Compound  Symmetry  Method  Result
Zr2Ni  C2/m  r²SCAN  4d-projected electron count per Zr site in the occupied bands 3.1; occupied Zr 4d band center relative to the Fermi level -1.75 eV; 3d-projected electron count per Ni site in the occupied bands 8.8; occupied Ni 3d band center relative to the Fermi level -2.45 eV
Sr2RuPtIn4  Amm2  r²SCAN  5p-projected electron count per In site in the occupied bands 2.2; occupied In 5p band center relative to the Fermi level -2.59 eV
CaMg2Au4  I4/mmm  r²SCAN  5d-projected electron count per Au site in the occupied bands 9.8; occupied Au 5d band center relative to the Fermi level -4.80 eV
KPr(SO4)2  P-1  r²SCAN  2p-projected electron count per O site in the occupied bands 4.9; barycentre of the filled part of the O 2p band referenced to the valence band edge Ev -2.65 eV
C14H15FN4O4  P-1  r2SCAN+rVV10  2p-projected electron count per C site in the occupied bands 2.6; barycentre of the filled part of the C 2p band referenced to the valence band edge Ev -5.28 eV; 1s-projected electron count per H site in the occupied bands 0.7; barycentre of the filled part of the H 1s band referenced to the valence band edge Ev -5.85 eV; 2p-projected electron count per O site in the occupied bands 4.6; barycentre of the filled part of the O 2p band referenced to the valence band edge Ev -3.03 eV
CsAcHgS3  P2_1/m  r2SCAN+rVV10  5p-projected electron count per Cs site in the occupied bands 6.0; barycentre of the filled part of the Cs 5p band referenced to the valence band edge Ev -7.37 eV; 5d-projected electron count per Hg site in the occupied bands 9.9; barycentre of the filled part of the Hg 5d band referenced to the valence band edge Ev -6.19 eV; 6d-projected electron count per Ac site in the occupied bands 1.8; 5f-projected electron count per Ac site in the occupied bands 0.5
RbKNa2I4  P2/m  r2SCAN+rVV10  4p-projected electron count per Rb site in the occupied bands 6.0; barycentre of the filled part of the Rb 4p band referenced to the valence band edge Ev -9.47 eV; 3p-projected electron count per K site in the occupied bands 6.0; barycentre of the filled part of the K 3p band referenced to the valence band edge Ev -12.49 eV; 5p-projected electron count per I site in the occupied bands 5.7; barycentre of the filled part of the I 5p band referenced to the valence band edge Ev -0.73 eV
La2Cu2O5  Cc  r2SCAN+U  2p-projected electron count per O site in the occupied bands 5.0; barycentre of the filled part of the O 2p band referenced to the valence band edge Ev -2.70 eV